- a-Al₂O₃ with an OH site density of 7.2 sites/nm², reaction O-[C2H6ClSi]* + MoO2Cl2 → O-MoOCl2(O[C2H6ClSi])* at a full inhibitor layer of dichlorodimethylsilane (bound by SiMe2Cl2 + H* → SiC2H6Cl* + HCl; 3.6 per nm²), less one molecule per cell,, in-plane cell area 1.11 nm², pressure of the gas 10 Pa: transition-state theory on optB88-vdW//r2SCAN+rVV10 (remark: not checked against measurements; one patch of a glass that a learned potential made; the slab has a lower form; with estimated vibrations) Arrhenius activation energy of the reaction from the adsorbed state (400 °C) 0.92 eV, log10 of the rate constant of the reaction from the adsorbed state in s⁻¹ (400 °C) 4.5, log10 of the reverse rate constant in s⁻¹ (400 °C) 3.1, log10 of the forward rate per site in s⁻¹, ignoring the reverse reaction (400 °C) -2.8
- a-SiO₂ with an OH site density of 4.1 sites/nm², reaction OH* + triazole → C2H2N3* + H2O (triazole = 1,2,4-triazole), in-plane cell area 1.45 nm², pressure of the gas 10 Pa: transition-state theory on optB88-vdW//r2SCAN+rVV10 (remark: r2SCAN+rVV10 missed its lab check on sticking probabilities; one patch of a glass that a learned potential made; the slab has a lower form) Arrhenius activation energy of the reaction from the adsorbed state (250 °C) 1.42 eV, log10 of the rate constant of the reaction from the adsorbed state in s⁻¹ (250 °C) -2.3, log10 of the reverse rate constant in s⁻¹ (250 °C) 6.5, log10 of the reaction probability per collision (250 °C) -7.7
- amorphous Si₃N₄ with surface densities of 4.3 NH₂ and 4.3 NH per nm², reaction N-H* + Hf(NEtMe)4 → N-Hf(NEtMe)3* + HNEtMe (Hf(NEtMe)4 = tetrakis(ethylmethylamido)hafnium) at a full inhibitor layer of butanal (bound by butanal → C4H8O*; 0.9 per nm²), in-plane cell area 1.16 nm², pressure of the gas 10 Pa: transition-state theory on rev-vdW-DF2//r2SCAN+rVV10 (remark: not checked against measurements; crowded by its periodic images; its edge-sharing tetrahedra may be unusually reactive; one patch of a glass that a learned potential made; the slab has a lower form; with estimated vibrations) Arrhenius activation energy of the reaction from the adsorbed state (250 °C) 0.61 eV, log10 of the rate constant of the reaction from the adsorbed state in s⁻¹ (250 °C) 5.2
- bare W(110) surface, reaction C2H3O2* + H2 → AcOH + H* at a full inhibitor layer of acetic acid (bound by AcOH → C2H3O2* + ½ H2; 7.4 per nm²), in-plane cell area 1.48 nm², pressure of the gas 10 Pa: transition-state theory on r2SCAN+rVV10 (remark: this method missed its lab check on layers' densities and losses) Arrhenius activation energy of the reaction from the adsorbed state (250 °C) 1.68 eV, log10 of the prefactor of the reaction from the adsorbed state in s⁻¹ (250 °C) 10.3, log10 of the rate constant of the reaction from the adsorbed state in s⁻¹ (250 °C) -5.8, log10 of the reverse rate constant in s⁻¹ (250 °C) 6.2, Arrhenius activation energy of desorption of the gaseous product (250 °C) 0.84 eV, log10 of the prefactor of desorption of the gaseous product in s⁻¹ (250 °C) 18.5
- bare Ru(0001) surface, reaction WCl5 → WCl3* + Cl* + Cl* (in which further bonds part too), in-plane cell area 1.01 nm², pressure of the gas 10 Pa: transition-state theory on rev-vdW-DF2//r2SCAN+rVV10 (remark: this method missed its lab check on sticking probabilities) Arrhenius activation energy of the reaction from the adsorbed state (250 °C) 0.17 eV, log10 of the rate constant of the reaction from the adsorbed state in s⁻¹ (250 °C) 11.1, log10 of the reaction probability per collision (250 °C) 0.0
- a-HfO₂ with an OH site density of 6.7 sites/nm², reaction O-H* + Ru(tmm)(CO)3 → O-Ru(CO)3(tmm·H)* (Ru(tmm)(CO)3 = tricarbonyl(trimethylenemethane)ruthenium), in-plane cell area 1.19 nm², pressure of the gas 10 Pa: transition-state theory on rev-vdW-DF2//r2SCAN+rVV10 (remark: this method missed its lab check on sticking probabilities; one patch of a glass that a learned potential made) Arrhenius activation energy of the reaction from the adsorbed state (250 °C) 1.18 eV, log10 of the rate constant of the reaction from the adsorbed state in s⁻¹ (250 °C) 0.0, log10 of the reverse rate constant in s⁻¹ (250 °C) 4.4, log10 of the forward rate per site in s⁻¹, ignoring the reverse reaction (250 °C) -7.3
- TiN (100), bare, reaction Zr(NMe2)4 → C8H23N4Zr* + H* (by C-H scission, on the surface's metal atoms; Zr(NMe2)4 = tetrakis(dimethylamido)zirconium), in-plane cell area 1.16 nm², pressure of the gas 10 Pa: transition-state theory on rev-vdW-DF2//r2SCAN+rVV10 (remark: this method missed its lab check on sticking probabilities; crowded by its periodic images) Arrhenius activation energy of the reaction from the adsorbed state (250 °C) 0.80 eV, log10 of the rate constant of the reaction from the adsorbed state in s⁻¹ (250 °C) 4.7, log10 of the reverse rate constant in s⁻¹ (250 °C) 6.5, log10 of the reaction probability per collision (250 °C) 0.0
- hydroxylated monoclinic ZrO2(-111), with 4.5 bridging OH per nm², reaction O-H* + Hf(NMe2)4 → O-Hf(NMe2)3* + HNMe2 (Hf(NMe2)4 = tetrakis(dimethylamido)hafnium) at a full inhibitor layer of ethanol (bound by EtOH + OH* → C2H5O* + H2O; 4.5 per nm²), less one molecule per cell,, 1.33 nm² cell, gas at 10 Pa: transition-state theory on HSE06-D3(BJ)//r2SCAN+rVV10 (remark: not checked against measurements; with estimated vibrations) Arrhenius activation energy of the reaction from the adsorbed state (250 °C) 0.12 eV, log10 of the rate constant of the reaction from the adsorbed state in s⁻¹ (250 °C) 12.0, log10 of the reverse rate constant in s⁻¹ (250 °C) 7.1, log10 of the reaction probability per collision (250 °C) 0.0
- Si0.5Ge0.5(100), with OH on each dimer's Si and H on its Ge, on alternate sides of the row, reaction aniline → NHPh* + H* (by N-H scission, opening one of the surface's Si-Ge bonds), in-plane cell area 1.22 nm², pressure of the gas 10 Pa: transition-state theory on HSE06-D3(BJ)//r2SCAN+rVV10 (remark: r2SCAN+rVV10 missed its lab check on sticking probabilities; a higher saddle may lie on the way; one random arrangement of the alloy) Arrhenius activation energy of the reaction from the adsorbed state (250 °C) 0.95 eV, log10 of the rate constant of the reaction from the adsorbed state in s⁻¹ (250 °C) 2.9, log10 of the reverse rate constant in s⁻¹ (250 °C) 1.8, log10 of the forward rate per site in s⁻¹, ignoring the reverse reaction (250 °C) -3.4
- bare Mo(110) surface, reaction MoO2(acac)2 → C10H13MoO6* + H* (by C-H scission; MoO2(acac)2 = bis(acetylacetonato)dioxomolybdenum) at a full inhibitor layer of bis(dimethylamino)dimethylsilane (bound by SiMe2(NMe2)2 → SiC6H17N2* + ½ H2; 2.0 per nm²), in-plane cell area 1.54 nm², pressure of the gas 10 Pa: transition-state theory on optB88-vdW//r2SCAN+rVV10 (remark: not checked against measurements; the adsorbed precursor is ionized, so this holds only at about one per cell; the inhibitors move aside, over an unknown barrier; with estimated vibrations) Arrhenius activation energy of the reaction from the adsorbed state (250 °C) 0.81 eV, log10 of the rate constant of the reaction from the adsorbed state in s⁻¹ (250 °C) 1.6
- Cu₂O(100) with a bridging OH density of 5.6 nm⁻², as a model of the native oxide on Cu, reaction O-H* + MoCl5 → O-MoCl4* + HCl at a full inhibitor layer of butanethiol (bound by BuSH + OH* → C4H9S* + H2O; 5.6 per nm²), less one molecule per cell,, in-plane cell area 1.43 nm², pressure of the gas 10 Pa: transition-state theory on rev-vdW-DF2//r2SCAN+rVV10 (remark: not checked against measurements; with estimated vibrations) Arrhenius activation energy of the reaction from the adsorbed state (400 °C) 1.02 eV, log10 of the rate constant of the reaction from the adsorbed state in s⁻¹ (400 °C) 5.6, log10 of the reverse rate constant in s⁻¹ (400 °C) 9.3, log10 of the reaction probability per collision (400 °C) -5.8
- hydroxylated hexagonal La2O3(0001), with 10.0 OH per nm², reaction OH* + aniline → NHPh* + H2O, 1.20 nm² cell, gas at 10 Pa: transition-state theory on optB88-vdW//r2SCAN+rVV10 (remark: r2SCAN+rVV10 missed its lab check on sticking probabilities; includes a rearrangement of the surface; the slab has a lower form; the surface has many forms, and lower ones may exist) Arrhenius activation energy of the reaction from the adsorbed state (250 °C) 0.29 eV, log10 of the rate constant of the reaction from the adsorbed state in s⁻¹ (250 °C) 9.8
- a-TiO₂ with an OH site density of 4.1 sites/nm², reaction MoO2(acac)2 → MoO2(acac)* + acac* (MoO2(acac)2 = bis(acetylacetonato)dioxomolybdenum), in-plane cell area 1.46 nm², pressure of the gas 10 Pa: transition-state theory on ωB97M-V//r2SCAN+rVV10 (remark: r2SCAN+rVV10 missed its lab check on sticking probabilities; a higher saddle may lie on the way; a lower, reacted state exists; an unconfirmed saddle; an upper limit; one patch of a glass that a learned potential made) Arrhenius activation energy of the reaction from the adsorbed state (250 °C) 0.67 eV, log10 of the rate constant of the reaction from the adsorbed state in s⁻¹ (250 °C) 5.6, log10 of the reverse rate constant in s⁻¹ (250 °C) 2.9, log10 of the forward rate per site in s⁻¹, ignoring the reverse reaction (250 °C) 4.0